Relaxed structures from a DFT study of an ordered monolayer of the carboxylic acid C12H24O3 (R-COOH → RCOO* + H*, R = 11-hydroxyundecyl, H* on a surface anion) on bare rutile SnO2(110)

They can include metastable forms, forms that only their symmetry keeps from distorting, and reference structures, such as a clean host or a free molecule. Many lattices were held, and may come from another functional. Learned potentials proposed many of the starting structures, and made any amorphous part.

A slab (24 C, 48 H, 38 O and 16 Sn atoms), relaxed in rev-vdW-DF2 with the first 24 atoms held:
126
Lattice="5.2423 3.6658 0 -3.8451 5.4987 0 0 0 48" pbc="T T F"
O 0.697 4.582 1
O 3.318 6.415 1
Sn -0.614 3.666 2.164
Sn 2.007 5.498 2.164
O 0.594 1.937 2.285
O 3.216 3.77 2.285
O -1.823 5.394 2.286
O 0.799 7.226 2.286
Sn 2.619 1.833 2.57
Sn 5.24 3.666 2.57
O 0.697 4.582 3.616
O 3.318 6.415 3.616
O 2.619 1.833 4.556
O 5.24 3.666 4.556
Sn 0.696 4.582 5.634
Sn 3.317 6.415 5.634
O 0.139 2.589 5.745
O 2.76 4.421 5.745
O -1.367 4.743 5.744
O 1.254 6.576 5.744
Sn 1.308 0.917 5.898
Sn 3.93 2.749 5.898
O 2.619 1.833 7.166
O 5.24 3.666 7.166
O 0.71 4.581 7.774
O 3.313 6.402 7.772
Sn -0.614 3.663 9.077
Sn 2.009 5.497 9.121
O 0.56 1.979 9.19
O 3.189 3.815 9.21
O -1.792 5.345 9.159
O 0.833 7.181 9.189
Sn -1.227 7.327 9.238
Sn -3.841 5.495 9.266
O -1.913 2.779 10.448
O 0.668 4.577 10.449
O -3.801 5.48 11.336
O -1.232 7.286 11.277
O 2.775 4.412 12.392
Sn 0.717 4.576 12.526
Sn 3.31 6.405 12.525
O 1.258 6.568 12.483
Sn 0.061 8.222 12.622
O 0.121 2.602 12.671
O -1.336 4.705 12.745
Sn -2.504 6.426 12.662
O 1.407 9.125 13.933
O 2.613 1.87 13.95
O 1.15 4.723 14.639
O 3.032 6.047 14.653
H 0.005 0.289 14.892
C 2.186 5.236 15.19
H -1.217 6.867 15.317
O 0.444 0.742 16.31
O -1.137 6.395 16.271
H 3.297 4.032 16.48
C 2.505 4.798 16.602
H 0.78 3.519 16.758
C -2.276 5.959 16.767
H 3.005 5.635 17.119
C 1.339 4.225 17.398
H -1.509 4.195 17.613
H 0.642 5.043 17.643
H 1.23 7.68 17.837
C -2.117 5.052 17.96
H 2.457 2.674 18.413
C 1.823 8.235 18.587
C 1.778 3.507 18.677
H -1.485 5.57 18.704
H -0.047 2.361 18.794
H 5.051 3.605 18.881
H 2.371 4.191 19.316
C 0.581 2.977 19.469
H 2.691 6.471 19.495
H -0.053 3.831 19.777
H 0.205 6.307 19.832
C 2.096 7.352 19.805
H 1.541 1.279 20.418
H -2.504 4.242 20.518
C 0.839 6.885 20.533
C 0.933 2.156 20.709
H 4.275 4.79 20.784
H 0.237 7.765 20.831
H 1.575 2.756 21.384
C -0.305 1.687 21.474
H 1.722 5.14 21.459
H -0.89 2.569 21.797
C 1.144 6.033 21.765
H -0.768 5.026 21.856
H -3.263 5.425 22.372
H 1.81 6.603 22.443
C -0.101 5.596 22.534
C 0.007 0.816 22.69
H 3.333 3.475 22.767
H -0.677 6.491 22.837
H 0.671 1.374 23.379
C 3.999 4.039 23.449
H 0.77 3.845 23.464
H -1.727 3.783 23.834
C 0.203 4.745 23.769
H 3.425 4.934 23.758
H 0.872 5.308 24.448
H 0.994 7.769 24.38
C -1.053 4.324 24.529
C 4.306 3.191 24.683
H -1.612 5.228 24.842
H 2.367 2.22 24.884
H 5.009 3.747 25.333
H -0.201 2.557 25.45
C 3.055 2.84 25.489
H 2.503 3.767 25.725
H 2.519 6.139 25.65
C -0.792 3.442 25.753
C 3.145 6.65 26.406
H -0.163 3.987 26.483
H -0.234 6.563 26.642
H -2.676 3.863 26.742
C -0.476 7.63 26.796
H 4.001 4.872 27.295
H 0.399 8.097 27.285
C 3.324 5.697 27.582
O 2.208 2.263 27.659
H 2.071 4.202 27.993
O 2.046 5.185 28.002
H -1.44 2.556 28.431
H 2.363 1.73 28.461

A slab (24 C, 48 H, 38 O and 16 Sn atoms), relaxed in rev-vdW-DF2 with the first 24 atoms held:
126
Lattice="-6.4663 3.6658 0 -5.2423 -3.6658 0 0 0 48" pbc="T T F"
O -7.167 -0.917 1
O -4.546 0.916 1
Sn -5.856 0 2.164
Sn -3.235 1.833 2.164
O -4.648 -1.729 2.285
O -9.686 -0.105 2.286
O -2.027 0.104 2.285
O -7.065 1.728 2.286
Sn -2.623 -1.833 2.57
Sn -0.002 0 2.57
O -7.167 -0.917 3.616
O -4.546 0.916 3.616
O -2.624 -1.833 4.556
O -0.003 0 4.556
Sn -7.167 -0.917 5.634
Sn -4.546 0.916 5.634
O -5.103 -1.077 5.745
O -9.231 -0.756 5.744
O -2.482 0.756 5.745
O -6.61 1.077 5.744
Sn -3.934 -2.749 5.898
Sn -1.313 -0.916 5.898
O -2.623 -1.833 7.166
O -0.002 0 7.166
O -7.164 -0.932 7.779
O -4.527 0.899 7.776
Sn -5.848 -0.008 9.09
Sn -3.231 1.819 9.123
O -4.676 -1.697 9.211
O -9.652 -0.167 9.159
O -2.05 0.141 9.208
O -7.024 1.678 9.166
Sn -9.081 1.816 9.235
Sn -6.46 3.653 9.256
O -7.163 -0.885 10.456
O -4.568 0.908 10.467
O -9.054 1.751 11.269
O -6.433 3.615 11.325
O -2.448 0.725 12.381
Sn -7.161 -0.948 12.527
O -5.107 -1.092 12.643
O -9.223 -0.798 12.558
Sn -10.377 0.892 12.645
Sn -4.489 0.873 12.562
Sn -7.783 2.688 12.611
O -6.546 1.021 12.76
O -2.647 -1.819 13.894
O -0.071 0.022 13.953
O -7.366 -1.257 14.645
O -3.977 1.048 14.724
H -6.492 3.189 14.83
H -9.022 1.573 15.226
C -2.977 1.66 15.247
O -6.92 2.312 16.131
O -8.973 1.349 16.283
H -5.882 -2.5 16.773
C -2.782 1.507 16.753
C -7.828 1.759 16.777
H -6.336 -0.812 16.973
H -3.094 0.48 17.014
H -8.777 -1.488 17.214
C -6.611 -1.838 17.273
H -5.599 1.072 18.292
C -7.699 1.53 18.259
H -5.966 2.785 18.429
H -8.048 0.509 18.492
H -4.356 -2.468 18.842
C -6.472 -1.993 18.799
C -6.294 1.787 18.767
H -8.428 2.203 18.751
H -4.703 -0.748 18.988
H -1.549 0.655 19.1
C -5.044 -1.747 19.322
H -7.17 -1.304 19.313
H -4.098 1.193 20.33
C -6.196 1.694 20.279
H -9.674 -0.741 20.385
H -6.542 0.7 20.625
H -6.885 2.428 20.738
C -4.779 1.946 20.77
C -4.908 -1.838 20.852
H -9.269 1.306 20.95
H -3.114 -0.623 20.993
H -5.254 -2.833 21.194
H -5.592 -1.107 21.324
C -3.483 -1.597 21.374
H -2.557 1.429 22.305
C -4.657 1.927 22.286
H -8.134 -0.506 22.378
H -5.015 0.952 22.672
H -5.334 2.688 22.717
C -8.475 -1.488 22.762
C -3.356 -1.61 22.905
H -1.576 -0.377 23.024
H -7.713 1.556 22.979
H -3.708 -2.586 23.294
H -4.037 -0.852 23.336
C -8.396 2.312 23.41
H -6.208 -1.957 24.234
C -8.321 -1.52 24.278
H -6.593 -0.24 24.309
C -6.89 -1.229 24.712
H -9.008 -0.786 24.741
H -3.397 1.159 24.664
C -8.258 2.298 24.938
H -6.125 1.874 24.959
H -6.519 3.593 25.088
H -8.58 1.31 25.322
H -2.482 -0.63 25.384
C -6.832 2.585 25.421
H -4.512 -1.476 26.122
H -5.065 0.196 26.072
C -6.665 -1.232 26.223
H -6.879 -2.234 26.639
C -5.247 -0.778 26.564
H -7.398 -0.554 26.702
C -6.692 2.491 26.936
H -6.985 1.486 27.281
H -0.888 -0.455 27.448
O -5.32 2.669 27.371
H -10.4 -0.047 27.514
H -4.06 1.144 28.021
C -4.948 -0.588 28.052
O -3.787 0.229 28.253
H -4.742 -1.55 28.553
H -5.826 -0.146 28.564

A slab (24 C, 48 H, 38 O and 16 Sn atoms), relaxed in rev-vdW-DF2 with the first 24 atoms held:
126
Lattice="5.2423 3.6658 0 -3.8451 5.4987 0 0 0 48" pbc="T T F"
O 0.697 4.582 1
O 3.318 6.415 1
Sn -0.614 3.666 2.164
Sn 2.007 5.498 2.164
O 0.594 1.937 2.285
O 3.216 3.77 2.285
O -1.823 5.394 2.286
O 0.799 7.226 2.286
Sn 2.619 1.833 2.57
Sn 5.24 3.666 2.57
O 0.697 4.582 3.616
O 3.318 6.415 3.616
O 2.619 1.833 4.556
O 5.24 3.666 4.556
Sn 0.696 4.582 5.634
Sn 3.317 6.415 5.634
O 0.139 2.589 5.745
O 2.76 4.421 5.745
O -1.367 4.743 5.744
O 1.254 6.576 5.744
Sn 1.308 0.917 5.898
Sn 3.93 2.749 5.898
O 2.619 1.833 7.166
O 5.24 3.666 7.166
O 0.707 4.584 7.77
O 3.311 6.407 7.774
Sn -0.613 3.666 9.074
Sn 2.007 5.497 9.116
O 0.565 1.984 9.185
O 3.183 3.813 9.205
O -1.787 5.351 9.17
Sn -3.843 5.497 9.242
O 0.826 7.179 9.194
Sn 2.617 1.831 9.264
O -1.909 2.77 10.447
O 0.672 4.572 10.443
O -3.814 5.491 11.281
O -1.242 7.304 11.34
O 2.766 4.404 12.417
Sn 0.715 4.575 12.515
Sn 3.313 6.399 12.522
O 1.251 6.566 12.46
Sn 0.107 8.25 12.633
O 0.126 2.609 12.677
O -1.336 4.709 12.728
Sn -2.557 6.39 12.661
O 5.217 3.667 13.93
O 2.588 1.865 13.972
O 1.103 4.808 14.638
O 2.987 6.136 14.637
H -1.243 6.987 14.916
C 2.046 5.467 15.202
H -3.69 5.536 15.305
O -3.632 5.438 16.378
O -1.517 6.289 16.373
C 2.033 5.518 16.712
C -2.48 5.728 16.934
H 0.496 4.027 16.957
H 3.057 5.749 17.049
H 1.4 6.395 16.955
H 2.138 3.411 17.22
C 1.474 4.276 17.405
H -1.809 4.312 18.334
C -2.374 5.264 18.374
H 0.893 8.058 18.484
C 1.31 4.512 18.907
H -1.725 5.973 18.914
H -0.196 2.973 19.087
H 0.668 5.402 19.057
C 1.54 8.708 19.098
H 4.848 4.172 19.188
H 2.29 4.761 19.361
H 1.408 2.475 19.635
C 0.697 3.322 19.644
H 2.27 7.129 20.383
C 1.721 8.087 20.482
H -0.235 7.173 20.565
C 0.291 3.636 21.084
H -0.383 4.516 21.086
H -2.884 5.074 21.11
H -1.263 2.138 21.166
C 0.394 7.834 21.195
H 3.682 3.288 21.286
H 1.186 3.935 21.665
H 0.287 1.606 21.834
C -0.404 2.469 21.783
H 1.114 6.255 22.485
H -1.391 6.264 22.641
C 0.553 7.204 22.578
H -1.583 3.672 23.143
C -0.901 2.801 23.189
H 2.782 4.967 23.228
H 1.175 7.866 23.213
H 2.495 2.387 23.346
C -0.78 6.939 23.274
H -0.044 3.114 23.817
H 4.323 4.433 23.913
C 3.63 5.294 23.862
H -0.095 5.37 24.6
H -2.601 5.417 24.706
C -0.645 6.327 24.669
H 2.406 6.446 25.232
H 1.588 4.062 25.345
C 3.121 5.603 25.27
C -1.997 6.099 25.338
H -0.026 6.991 25.304
H 1.294 1.558 25.369
H -1.272 2.278 25.894
H 3.183 3.542 25.903
C 2.471 4.385 25.926
H -1.429 4.545 26.746
H 1.279 8.48 26.684
C -1.929 5.532 26.757
H 0.07 0.926 27.418
C 2.068 4.615 27.371
H 1.187 5.282 27.436
C -3.327 5.416 27.365
H -1.313 6.199 27.389
H 2.9 5.084 27.931
O 1.761 3.324 27.95
H 3.725 2.801 28.656
H 2.239 7.41 28.708
C 1.867 8.455 28.751
H 1.428 3.463 28.857
O 0.56 8.502 29.334
H -2.718 5.341 29.444

A slab (24 C, 48 H, 54 O and 24 Sn atoms), relaxed in rev-vdW-DF2 with the first 36 atoms held:
150
Lattice="-9.0874 1.8329 0 1.2239 -7.3316 0 0 0 48" pbc="T T F"
O -0.701 -4.583 1
O -7.167 -0.917 1
O -4.546 0.916 1
Sn -2.011 -5.499 2.164
Sn 0.61 -3.666 2.164
Sn -5.856 0 2.164
O -5.841 -5.604 2.286
O -3.22 -3.771 2.286
O -7.269 -3.562 2.285
O -0.599 -1.938 2.286
O -4.648 -1.729 2.285
O -2.027 0.104 2.285
Sn -5.245 -3.666 2.57
Sn -2.623 -1.833 2.57
Sn -0.002 0 2.57
O -0.701 -4.583 3.616
O -7.167 -0.917 3.616
O -4.546 0.916 3.616
O -5.245 -3.666 4.556
O -2.624 -1.833 4.556
O -0.003 0 4.556
Sn -0.701 -4.582 5.634
Sn -7.167 -0.917 5.634
Sn -4.546 0.916 5.634
O -1.258 -6.576 5.745
O -2.765 -4.422 5.744
O -7.725 -2.91 5.745
O -0.144 -2.589 5.744
O -5.103 -1.077 5.745
O -6.61 1.077 5.744
Sn -6.555 -4.582 5.898
Sn -3.934 -2.749 5.898
Sn -1.313 -0.916 5.898
O -5.245 -3.666 7.166
O -2.623 -1.833 7.166
O -0.002 0 7.166
O -0.682 -4.601 7.778
O -7.157 -0.938 7.771
O -4.53 0.898 7.769
O -5.806 -5.662 9.142
Sn -2.002 -5.503 9.092
O -3.173 -3.82 9.134
Sn -8.47 -1.845 9.103
Sn -5.851 -0.009 9.096
Sn -5.231 -3.68 9.239
O -7.297 -3.529 9.214
O -0.562 -1.991 9.182
O -4.67 -1.686 9.199
O -2.049 0.141 9.243
Sn -2.617 -1.846 9.258
Sn -9.075 1.819 9.262
O -3.327 -6.376 10.432
O -7.191 -0.901 10.442
O -0.715 -4.564 10.472
O -5.173 -3.748 11.262
O -2.56 -1.96 11.325
O -9.046 1.797 11.338
O -5.053 -1.103 12.355
Sn -0.67 -4.623 12.55
O -7.702 -2.909 12.502
Sn -7.107 -0.948 12.52
Sn -4.549 0.89 12.499
O -6.609 1.04 12.512
O -1.265 -6.624 12.556
Sn -1.292 -0.961 12.611
Sn -6.486 -4.574 12.667
O -2.712 -4.49 12.744
Sn -3.948 -2.813 12.672
O -0.08 -2.627 12.779
O 1.188 -7.298 14.008
O -5.256 -3.643 13.953
O -2.615 -1.833 13.982
H 0.696 -6.575 14.488
O -0.327 -5.015 14.64
H -2.15 -2.486 14.636
O -6.664 -0.818 14.645
O -4.787 0.514 14.6
C -5.588 -0.322 15.15
C -0.623 -4.281 15.683
O -1.43 -3.328 15.683
H -7.095 -3.3 16.08
H -3.111 -0.576 16.07
H -5.317 -1.922 16.465
C -5.197 -0.825 16.521
H 1.065 -6.546 16.621
C -7.753 -3.675 16.885
C -3.772 -0.464 16.944
C 0.081 -4.638 16.978
H -5.954 -0.473 17.248
H -3.724 0.6 17.238
H -5.046 -4.155 17.385
H -1.199 -1.29 17.444
H 0.319 -3.672 17.456
H -0.677 -5.111 17.632
H -3.392 -2.417 17.771
H -5.949 -5.558 17.964
C -3.256 -1.36 18.069
C -5.708 -4.504 18.202
C -6.993 -3.678 18.213
C -1.777 -1.132 18.375
H -6.747 -2.634 18.49
H -1.615 -0.079 18.677
H -2.987 -4.826 18.772
H -8.269 -0.209 18.793
H -7.659 -4.051 19.017
H -3.86 -1.212 18.987
H -1.432 -3.109 19.166
H -3.852 -6.271 19.319
C -4.969 -4.431 19.539
C -1.239 -2.06 19.462
C -3.656 -5.211 19.568
C 0.253 -1.878 19.733
H -4.763 -3.37 19.779
H -8.638 1.004 20.021
H -6.243 -0.93 20.126
H -0.953 -5.525 20.159
H -5.63 -4.803 20.347
H -1.802 -1.903 20.403
H 0.603 -3.857 20.532
H -3.053 0.357 20.664
C -8.291 -0.973 20.819
C -1.63 -5.923 20.942
C -2.938 -5.136 20.917
C -6.798 -0.781 21.074
H -2.735 -4.078 21.17
H -4.202 -1.67 21.375
H -6.619 0.264 21.385
H -8.025 -4.475 21.47
H -3.614 -5.52 21.707
H -6.43 -2.775 21.835
H 0.241 -2.628 21.759
H -1.065 -0.423 21.982
C -6.231 -1.728 22.132
C 0.392 -6.71 22.252
C -0.901 -5.894 22.287
C -4.728 -1.539 22.339
H -0.678 -4.845 22.56
H -4.519 -0.508 22.675
H -4.329 -3.553 23.008
H -1.568 -6.296 23.074
H -6.766 -1.565 23.088
C -4.132 -2.515 23.335
O -6.716 -5.605 23.384
O -2.713 -2.263 23.407
C -7.951 -4.878 23.572
H -7.737 -3.839 23.893
H -2.287 -3.005 23.874
H -6.249 -5.645 24.238
H -4.597 -2.377 24.333
H -0.705 0.134 24.351

A slab (24 C, 48 H, 54 O and 24 Sn atoms), relaxed in rev-vdW-DF2 with the first 36 atoms held:
150
Lattice="-9.0874 1.8329 0 1.2239 -7.3316 0 0 0 48" pbc="T T F"
O -0.701 -4.583 1
O -7.167 -0.917 1
O -4.546 0.916 1
Sn -2.011 -5.499 2.164
Sn 0.61 -3.666 2.164
Sn -5.856 0 2.164
O -5.841 -5.604 2.286
O -3.22 -3.771 2.286
O -7.269 -3.562 2.285
O -0.599 -1.938 2.286
O -4.648 -1.729 2.285
O -2.027 0.104 2.285
Sn -5.245 -3.666 2.57
Sn -2.623 -1.833 2.57
Sn -0.002 0 2.57
O -0.701 -4.583 3.616
O -7.167 -0.917 3.616
O -4.546 0.916 3.616
O -5.245 -3.666 4.556
O -2.624 -1.833 4.556
O -0.003 0 4.556
Sn -0.701 -4.582 5.634
Sn -7.167 -0.917 5.634
Sn -4.546 0.916 5.634
O -1.258 -6.576 5.745
O -2.765 -4.422 5.744
O -7.725 -2.91 5.745
O -0.144 -2.589 5.744
O -5.103 -1.077 5.745
O -6.61 1.077 5.744
Sn -6.555 -4.582 5.898
Sn -3.934 -2.749 5.898
Sn -1.313 -0.916 5.898
O -5.245 -3.666 7.166
O -2.623 -1.833 7.166
O -0.002 0 7.166
O -3.336 -6.398 7.772
O -0.709 -4.564 7.772
O -7.181 -0.895 7.779
Sn -2.017 -5.491 9.1
Sn 0.604 -3.653 9.097
O -4.692 -1.677 9.137
Sn -5.862 0.008 9.098
O -5.816 -5.637 9.242
O -3.196 -3.812 9.196
O -7.304 -3.506 9.187
O -0.568 -1.968 9.208
Sn -2.635 -1.819 9.237
O -2.061 0.164 9.151
Sn 1.21 -7.317 9.257
Sn -5.248 -3.651 9.259
O -0.679 -4.588 10.441
O -4.541 0.885 10.445
O -7.151 -0.934 10.472
O 1.187 -7.298 11.332
O -5.296 -3.54 11.33
O -2.687 -1.765 11.261
O -2.808 -4.393 12.392
O -1.254 -6.538 12.502
Sn -3.313 -6.381 12.522
Sn -0.752 -4.549 12.513
O -0.155 -2.59 12.514
Sn -7.187 -0.882 12.545
Sn -6.569 -4.542 12.608
O -6.595 1.123 12.564
Sn -3.915 -2.684 12.686
Sn -1.376 -0.925 12.652
O -7.778 -2.877 12.768
O -5.148 -1.007 12.752
O -5.256 -3.671 13.99
O -2.606 -1.832 13.951
O -9.045 1.778 14
H -8.535 1.039 14.439
O -3.03 -6.031 14.647
O -1.124 -4.73 14.64
H -5.73 -3.03 14.645
O -7.497 -0.48 14.635
C -2.133 -5.299 15.2
O -6.43 -2.17 15.713
C -7.167 -1.163 15.703
H -3.842 -3.527 16.189
H -2.224 -2.85 16.343
H -8.369 1.322 16.343
C -2.322 -4.996 16.667
C -2.92 -3.579 16.795
H 0.259 -2.914 16.983
C -7.796 -0.677 16.992
H -2.996 -5.748 17.106
H -1.343 -5.047 17.175
C -7.858 0.84 17.192
H -6.835 1.262 17.216
H -4.582 -1.611 17.591
H -8.061 -4.198 17.742
H -7.27 -1.168 17.826
H -2.959 -1.052 18.015
C -3.253 -3.188 18.233
C -3.766 -1.747 18.326
H -0.526 -1.114 18.436
C -8.618 1.206 18.466
H -4.021 -3.877 18.634
C -7.587 -4.62 18.651
H -6.601 -4.12 18.73
H -2.362 -3.311 18.881
H -5.515 0.266 19.058
H -0.052 -4.192 19.211
H -8.103 0.783 19.351
H -3.904 0.762 19.589
C -4.267 -1.371 19.722
H -0.33 -6.629 19.783
C -4.743 0.079 19.831
C 0.652 -6.126 19.88
H -5.097 -2.047 20.002
C 0.432 -4.631 20.105
H -7.675 -2.289 20.199
H -5.29 -5.248 20.473
H -3.466 -1.552 20.466
H -1.001 -2.348 20.656
H -7.961 -4.734 20.778
H -3.715 -4.756 21.097
H -1.41 -4.791 21.226
C -5.315 0.442 21.204
C -4.567 -5.439 21.29
C -0.413 -4.316 21.34
H -6.153 -0.238 21.45
C -0.586 -2.815 21.57
H -8.674 -0.532 21.724
H -6.365 -3.435 21.772
H -1.988 -0.496 22.017
H -4.551 0.253 21.985
H 0.058 -4.766 22.234
H -4.854 -2.928 22.538
C -5.221 -5.069 22.623
C -5.711 -3.619 22.643
H -2.487 -2.906 22.607
H -6.071 -5.755 22.808
C -1.482 -2.464 22.759
C -1.61 -0.952 22.954
H -0.611 -0.512 23.131
H -1.654 -6.055 23.442
H -4.507 -5.24 23.452
H -1.077 -2.929 23.678
O -6.913 -1.884 23.765
C -6.479 -3.254 23.9
H -3.547 -0.963 23.943
H -7.356 -3.921 24.024
C -2.529 -0.551 24.1
O -1.363 -6.456 24.283
H -7.411 -1.636 24.566
H -5.834 -3.368 24.793
H -2.151 -0.951 25.055

A slab (24 C, 48 H, 54 O and 24 Sn atoms), relaxed in rev-vdW-DF2 with the first 36 atoms held:
150
Lattice="7.8635 5.4987 0 -3.8451 5.4987 0 0 0 48" pbc="T T F"
O 0.697 4.582 1
O 3.318 6.415 1
O 5.939 8.248 1
Sn -0.614 3.666 2.164
Sn 2.007 5.498 2.164
Sn 4.628 7.331 2.164
O 0.594 1.937 2.285
O 3.216 3.77 2.285
O -1.823 5.394 2.286
O 5.837 5.603 2.285
O 0.799 7.226 2.286
O 3.42 9.059 2.286
Sn 2.619 1.833 2.57
Sn 5.24 3.666 2.57
Sn 7.861 5.499 2.57
O 0.697 4.582 3.616
O 3.318 6.415 3.616
O 5.939 8.248 3.616
O 2.619 1.833 4.556
O 5.24 3.666 4.556
O 7.861 5.499 4.556
Sn 0.696 4.582 5.634
Sn 3.317 6.415 5.634
Sn 5.939 8.248 5.634
O 0.139 2.589 5.745
O 2.76 4.421 5.745
O -1.367 4.743 5.744
O 5.381 6.254 5.745
O 1.254 6.576 5.744
O 3.875 8.409 5.744
Sn 1.308 0.917 5.898
Sn 3.929 2.749 5.898
Sn 6.551 4.582 5.898
O 2.619 1.833 7.166
O 5.24 3.666 7.166
O 7.861 5.499 7.166
O 0.695 4.593 7.767
O 3.312 6.423 7.779
O 5.928 8.251 7.771
Sn -0.62 3.666 9.087
Sn 2.011 5.507 9.092
Sn 4.619 7.332 9.111
O 0.564 1.989 9.17
O 3.186 3.818 9.207
O -1.792 5.353 9.194
Sn 7.851 5.502 9.241
O 5.791 5.651 9.152
O 0.83 7.19 9.224
O 3.443 9.011 9.175
Sn 2.615 1.836 9.253
Sn 5.242 3.675 9.265
O 0.714 4.587 10.418
O 5.932 8.236 10.439
O 3.315 6.4 10.488
O 2.601 1.857 11.327
O 5.256 3.718 11.338
O 7.796 5.51 11.264
O 0.132 2.61 12.432
O -1.372 4.774 12.407
Sn -1.924 2.772 12.516
Sn 0.667 4.588 12.47
Sn 1.24 0.899 12.615
Sn 3.929 2.776 12.598
Sn 3.3 6.439 12.585
O 1.221 6.567 12.614
O 3.885 8.417 12.578
O 2.71 4.444 12.712
Sn 6.585 4.628 12.738
O 5.358 6.303 12.71
O 0.039 0.03 13.966
O 2.612 1.835 14
O 5.196 3.664 13.975
H 2.184 2.459 14.626
O -1.613 3.113 14.629
O 0.314 4.364 14.606
H 4.711 4.247 14.71
O 3.172 6.707 14.667
C -0.798 3.972 15.126
C 3.581 6.114 15.74
O 4.081 4.959 15.806
H -2.231 5.06 16.118
H 0.176 6.234 16.136
H 3.978 8.805 16.126
C -1.248 4.631 16.404
H 2.247 8.618 16.379
C 3.228 8.419 16.839
C -0.338 5.721 16.967
C 3.425 6.915 17.017
H 1.94 1.696 17.124
H -1.484 3.846 17.144
H 7.728 5.588 17.341
H 0.452 5.268 17.594
H 6.006 5.382 17.639
H 2.576 6.471 17.572
H 4.318 6.704 17.63
H 0.307 8.348 17.577
C -1.132 6.742 17.781
C 7.004 5.171 18.067
C 3.344 9.156 18.173
H 2.075 3.903 18.399
C -0.272 7.852 18.378
H -1.688 6.232 18.59
H 4.335 8.947 18.623
H -0.062 2.294 18.663
H 6.057 7.657 18.921
H 2.6 8.751 18.887
C 2.75 3.403 19.123
H 4.27 4.934 19.098
H 0.467 7.405 19.072
C -0.824 1.89 19.358
C 7.163 5.868 19.418
C 3.599 4.453 19.833
H 2.057 5.972 19.833
H 2.098 2.906 19.865
H -3.561 5.606 19.853
H -0.04 4.488 19.966
H 6.409 5.469 20.123
H -1.786 4.346 20.203
H 4.234 7.093 20.39
C 2.769 5.515 20.55
H 4.247 3.95 20.576
C -0.678 2.566 20.721
C -0.808 4.085 20.654
H 0.298 2.3 21.168
C 3.618 6.619 21.177
H -0.055 6.712 21.25
H 2.057 8.113 21.186
H 2.158 5.025 21.329
H -1.446 2.163 21.41
H -1.813 6.522 21.418
H 4.27 9.261 21.587
H 4.33 6.166 21.894
C -0.845 6.294 21.899
C 2.805 7.699 21.888
C -0.685 4.778 22.012
H 6.001 4.856 22.312
C 3.679 8.835 22.417
H 0.296 4.529 22.46
H -1.455 4.382 22.699
H 2.227 7.247 22.716
O 2.933 2.92 23.007
C 2.878 9.956 23.049
C -0.803 6.996 23.241
H 4.404 8.447 23.158
O 7.641 5.489 23.463
H 7.137 6.307 23.63
H 0.15 6.768 23.761
H 2.881 3.37 23.869
H -1.637 6.641 23.875
H 2.299 9.581 23.917

A slab (12 C, 24 H, 35 O and 16 Sn atoms), relaxed in rev-vdW-DF2 with the first 24 atoms held:
87
Lattice="5.2423 3.6658 0 -3.8451 5.4987 0 0 0 48" pbc="T T F"
O 0.697 4.582 1
O 3.318 6.415 1
Sn -0.614 3.666 2.164
Sn 2.007 5.498 2.164
O 0.594 1.937 2.285
O 3.216 3.77 2.285
O -1.823 5.394 2.286
O 0.799 7.226 2.286
Sn 2.619 1.833 2.57
Sn 5.24 3.666 2.57
O 0.697 4.582 3.616
O 3.318 6.415 3.616
O 2.619 1.833 4.556
O 5.24 3.666 4.556
Sn 0.696 4.582 5.634
Sn 3.317 6.415 5.634
O 0.139 2.589 5.745
O 2.76 4.421 5.745
O -1.367 4.743 5.744
O 1.254 6.576 5.744
Sn 1.308 0.917 5.898
Sn 3.93 2.749 5.898
O 2.619 1.833 7.166
O 5.24 3.666 7.166
O 0.713 4.58 7.766
O 3.313 6.399 7.772
Sn -0.611 3.664 9.064
O -1.783 5.348 9.149
Sn 2.009 5.494 9.113
O 0.567 1.984 9.187
O 3.182 3.808 9.218
Sn -3.84 5.494 9.238
O 0.826 7.173 9.193
Sn -1.227 7.322 9.28
O -1.91 2.783 10.446
O 0.664 4.576 10.433
O -3.787 5.477 11.266
O -1.241 7.274 11.372
O 2.769 4.414 12.374
Sn 0.721 4.573 12.494
Sn 3.315 6.405 12.516
O 1.245 6.554 12.496
Sn 0.124 8.266 12.622
O 0.135 2.612 12.7
Sn -2.575 6.365 12.714
O -1.32 4.711 12.758
O 2.625 1.859 14.048
O 5.193 3.653 13.952
H 2.169 2.518 14.617
O 1.206 4.664 14.642
O 2.984 6.127 14.625
C 2.091 5.419 15.2
H 4.605 4.367 16.285
C 2.046 5.495 16.708
H -1.424 3.04 16.87
H 1.3 6.287 16.927
H 1.615 4.553 17.086
C 4.389 4.667 17.329
H -2.083 5.333 17.296
C 3.384 5.82 17.363
H 0.945 2.192 17.477
H 3.944 3.782 17.83
C 0.44 1.385 18.047
C -2.426 5.734 18.269
H 3.198 6.103 18.413
H 0.017 4.458 18.63
H -0.636 6.913 18.567
H -2.957 4.902 18.775
H 0.19 1.823 19.033
C -1.229 6.157 19.122
C -0.313 5.005 19.532
H 2.229 3.921 19.593
H 1.399 6.299 19.77
H -1.602 6.668 20.03
H -0.884 4.272 20.135
C 0.913 5.469 20.321
H 4.491 3.369 20.424
C 1.943 4.367 20.565
H 3.629 5.724 20.695
H 1.484 3.548 21.151
C 3.199 4.882 21.269
H 0.59 5.9 21.288
C 4.27 3.817 21.414
O 0.207 0.774 21.957
H 3.916 3.005 22.078
H -2.982 5.579 22.153
H 2.945 5.279 22.268
